{"formula": "EuPdSb", "sg": "Pnma", "xc": "r2SCAN", "shear modulus G [GPa]": 36.5, "E-modulus [GPa]": 94.4, "Poisson coefficient": 0.29, "density [g/cc]": 8.85, "modulus of hydrostatic compression [GPa]": 74.3, "universal elastic anisotropy index": 0.16}
{"formula": "TiNb2Ga4", "sg": "I4/mmm", "xc": "r2SCAN", "shear modulus G [GPa]": 80.0, "E-modulus [GPa]": 201, "Poisson coefficient": 0.26, "density [g/cc]": 7.31, "modulus of hydrostatic compression [GPa]": 139, "universal elastic anisotropy index": 0.47}
{"formula": "BaMg6Zn6", "sg": "Immm", "xc": "r2SCAN", "shear modulus G [GPa]": 36.9, "E-modulus [GPa]": 88.8, "Poisson coefficient": 0.20, "density [g/cc]": 4.38, "modulus of hydrostatic compression [GPa]": 50.0, "universal elastic anisotropy index": 0.13}
{"formula": "SrScAu4Zn2", "sg": "R-3m", "xc": "r2SCAN", "shear modulus G [GPa]": 23.9, "E-modulus [GPa]": 64.8, "Poisson coefficient": 0.35, "density [g/cc]": 10.7, "modulus of hydrostatic compression [GPa]": 69.6, "universal elastic anisotropy index": 1.2}
{"formula": "YPd5In2", "sg": "I4/mmm", "xc": "r2SCAN", "shear modulus G [GPa]": 50.6, "E-modulus [GPa]": 135, "Poisson coefficient": 0.33, "density [g/cc]": 10.2, "modulus of hydrostatic compression [GPa]": 134, "universal elastic anisotropy index": 0.70}
{"formula": "Cu2ZrSeS2", "sg": "C2/m", "xc": "r2SCAN", "shear modulus G [GPa]": 25.5, "E-modulus [GPa]": 67.2, "Poisson coefficient": 0.32, "density [g/cc]": 5.18, "modulus of hydrostatic compression [GPa]": 56.7, "universal elastic anisotropy index": 1.2}
{"formula": "ordered Hf0.25Zr0.75Zn", "sg": "P4/mmm", "xc": "r2SCAN", "shear modulus G [GPa]": 53.5, "E-modulus [GPa]": 139, "Poisson coefficient": 0.30, "density [g/cc]": 8.16, "modulus of hydrostatic compression [GPa]": 118, "universal elastic anisotropy index": 1.4}
{"formula": "Ag2AlS3", "sg": "Imm2", "xc": "r2SCAN", "shear modulus G [GPa]": 15.2, "E-modulus [GPa]": 42.3, "Poisson coefficient": 0.39, "density [g/cc]": 4.32, "modulus of hydrostatic compression [GPa]": 62.7, "universal elastic anisotropy index": 1.3}